{"compound": "BaAl2TiO6", "space_group": "P4/mmm", "method": "MACE-MPA-0+D3(BJ) (machine-learned potential)", "formation energy [eV/atom]": -2.76}
{"compound": "Sr2PbZrO6", "space_group": "Fm-3m", "system": "at 5 GPa", "method": "r2SCAN", "remark": "without LO-TO splitting", "highest phonon wavenumber at q = 0 (without LO–TO splitting) [cm-1]": 849}
{"compound": "TiCoSi", "space_group": "Pnma", "method": "PBE", "formation energy [eV/atom]": -0.81}
{"compound": "Al2SbAs", "space_group": "P-4m2", "method": "PBE", "remark": "without LO-TO splitting", "highest phonon wavenumber at q = 0 (without LO–TO splitting) [cm-1]": 348}